Computed values

Ba6SrBi3F8 (space group #123), (102) surface plane; r²SCAN+rVV10; surface energy 0.58 J/m2
InPb2Bi (space group #123), (311) surface plane; r²SCAN+rVV10; surface energy 0.47 J/m2
CdIn6As4Se4 (space group #216), (100) surface plane; r²SCAN+rVV10 (remark: may be polar); surface energy 0.74 J/m2
ZnN2O2F4 (space group #59), (111) surface plane; r²SCAN+rVV10; surface energy 0.39 J/m2
NaGaSb4 (space group #62), (101) surface plane; r²SCAN+rVV10; surface energy 0.55 J/m2
Cu4AlS5 (space group #82), (121) surface plane; DFT (r2SCAN); surface energy 0.62 J/m2
Y8Pt8O27 (space group #8), (010) surface plane; DFT (r2SCAN); surface energy 1.81 J/m2
Mg5Sc2O8 (space group #139), (110) surface plane; DFT (r2SCAN) (remark: may be polar); surface energy 1.58 J/m2
HfIrSn (space group #189), (30-32) surface plane; DFT (r2SCAN); surface energy 1.48 J/m2
AgScTe2 (space group #166), (10-11) surface plane; DFT (r2SCAN) (remark: perhaps lowered by a distortion); surface energy 0.21 J/m2
Li3SrN3 (space group #1), (001) surface plane; DFT (r2SCAN) (remark: may be polar); surface energy 0.66 J/m2
Ni4H3 (space group Cmmm), (010) surface; DFT (r2SCAN); surface energy 1.67 J/m2
Zn7GaCrSn3ON11 (space group #31), (110) surface plane, no spin; DFT (r2SCAN) (remark: may be polar); surface energy 1.49 J/m2
V2Mo6MnFe (space group R3m), (10-17) surface; DFT (r2SCAN); surface energy 2.87 J/m2
V2SiO4 (space group #227), (100) surface plane; r²SCAN+U (remark: may be polar); surface energy 1.73 J/m2
double perovskite Sr2InSbO6, (111) surface plane; DFT (r2SCAN); surface energy 1.37 J/m2
MgTaN2 (space group #141), (100) surface plane; DFT (r2SCAN); surface energy 1.47 J/m2
P4O6Se (space group #14), (010) surface plane; r²SCAN+rVV10; surface energy 0.15 J/m2
AgBO2 (space group #9), (130) surface plane; DFT (r2SCAN) (remark: may be polar); surface energy 0.57 J/m2
Tl3InSb2Te2Se4 (space group #12), (001) surface plane; DFT (r2SCAN); surface energy 0.18 J/m2
K3Mo2O7Br (space group #194), (21-30) surface plane; r²SCAN+rVV10 (remark: perhaps lowered by a distortion); surface energy 0.21 J/m2
Na2BaO (space group #139), (114) surface plane; DFT (r2SCAN); surface energy 0.29 J/m2
PtTe4 (space group #83), (110) surface plane; r²SCAN+rVV10; surface energy 0.34 J/m2
α-Zr2N2S, (01-13) surface plane; DFT (r2SCAN); surface energy 1.32 J/m2
Cd2PCl (space group #122), (110) surface plane; DFT (r2SCAN); surface energy 0.35 J/m2
beta-Ge3N4 (space group #176), (12-30) surface plane; DFT (r2SCAN); surface energy 2.02 J/m2
Cs3AlO3 (space group #14), (100) surface plane; DFT (r2SCAN); surface energy 0.19 J/m2
SiSF8 (space group P-4), (102) surface; r²SCAN+rVV10; surface energy 0.07 J/m2
GeIrSe (space group #14), (011) surface plane; r²SCAN+rVV10; surface energy 1.52 J/m2
ZnAlSiN3 (space group #4), (101) surface plane; DFT (r2SCAN); surface energy 1.96 J/m2
GeSb2Te4 (space group #160), (11-20) surface plane; r²SCAN+rVV10; surface energy 0.50 J/m2
scacchite (MnCl2) (space group R-3m), (0001) surface; r²SCAN+U+rVV10; surface energy 0.11 J/m2